First-principles data

crystal, symmetry, system, experiment, method, remark, result
Nb5Ge3, I4/mcm, -, -, "r2SCAN, from the optical spectrum", -, "ωp,intra 2.86 eV"
dolomite-type barium titanium borate, R-3, -, -, "r2SCANh, of the electrons alone, at long wavelengths", -, optical birefringence 0.201; refraction index 1.902
TlCrTeO6, P-31c, -, -, "r2SCAN+U with the gap of HSE06, with independent particles", -, optical constant k of the film at 365 nm 0.27; refractive index n of the film at 365 nm 2.55
Mg3MoO6 (magnesium molybdenum oxide), R-3, -, -, r²SCAN, without LO-TO splitting, highest optical phonon frequency at Γ 829 cm-1
Sr2GaGeN, P21/m, -, -, "r2SCAN with the gap of HSE06, with independent particles", -, optical constant k of the film at 248 nm 1.72; refractive index n of the film at 248 nm 2.05
Ag2HgSiTe4, I-4, -, -, HSEsol, -, formation energy -0.18 eV per atom
As3Te2S, P-3m1, -, -, rVV10, -, net magnetic moment μ 0.00 Bohr magnetons per atom
Y3AlO6, Cmc21, (110) surface, -, r²SCAN, -, ionization potential (IP) 5.36 eV
chalcopyrite lithium gallium ditelluride, -, -, band gap = 2.31 eV (chalcopyrite), G0W0 with the Wannier-Mott model (from r2SCAN), with the binding by the Wannier-Mott model, calculated optical energy gap from BSE on top of G0W0 2.93 eV; lowest zero-momentum exciton energy EX (G0W0/BSE) 2.93 eV
1T-silicon ditelluride, P-3m1, -, "SiTe2 (CdI2 type, P-3m1): density = 4.39 g/cm³ (pycnometry)", optB86b-vdW, -, ρ 5.68 g cm⁻³; decomposition energy (negative if stable) 73 meV/atom; DOS at EF 0.56 per eV per atom
MgCdSe2, Pmn21, -, -, r2SCAN+rVV10, -, formation energy -1.09 eV per atom
Sc3CrO6, R-3, -, -, r2SCAN+U, -, shear modulus of elasticity 87.1 GPa; Young's modulus 227 GPa
AgCuCdSnS4, I-4, (100) slab, -, r²SCAN, -, surface energy per unit area 0.67 J/m²
Rb2PaF7, C2/c, -, -, r²SCAN, -, net magnetic moment μ 0.00 Bohr magnetons per atom
stannite Cu2HgSiTe4, I-42m, -, -, HSE06, -, net magnetic moment μ 0.00 Bohr magnetons per atom
Sc-Ni compound Sc3Ni2, R-3, -, -, r2SCAN+rVV10, -, volume 17.8 Å³ per atom
barium ferrate(VI), I41/a, -, -, HSE06, -, calculated band gap Eg 3.05 eV
aluminium arsenite, Pnma, -, -, HSE06, -, calculated minimum vertical gap between the valence and conduction bands 4.91 eV
Sm6MgGe2S14, P3, -, -, "HSE06 with spin-orbit coupling where it matters, at 300 K", without spin-orbit coupling, electron density-of-states effective mass (HSE06) 1.26 m0
ordered ScMg0.5Zn1.5, P-3m1, -, -, "Meep, on r2SCAN", -, wire-grid polarizer extinction ratio at 365 nm 28.7 dB; wire-grid polarizer transmittance at 365 nm 66 %
K2ZnTe2 (potassium zinc telluride), Ibam, -, -, r2SCAN+rVV10, -, net magnetic moment μ 0.00 Bohr magnetons per atom
Ti-Nb-Mo compound TiNb4Mo3, P4/mmm, (112) slab, -, r²SCAN, -, surface energy per unit area 2.63 J/m²
Sb3TeSe2, P-3m1, (0001) slab, -, r2SCAN+rVV10, -, E_vac − EF 4.46 eV
Rh3P2 (rhodium phosphide), P-4m2, -, -, r2SCAN+rVV10, -, second-largest principal plasma energy ħω_p as a fraction of the largest 0.86; solar absorptance αs (flat surface) 49 %; visible light transmittance of a film 10 nm thick 21 %; localised surface plasmon Q factor (−ε1/ε2) for 633 nm light 0.00; reflectance at 633 nm 48 %; variation of reflectance R with polarisation at 633 nm 6 points